Bi₈SiF₆ (No. 15) by r2SCAN => mass per unit volume 8.10 g/cm³, energy above the convex hull of competing phases 56 meV/atom, atomization energy per atom 3.42 eV per atom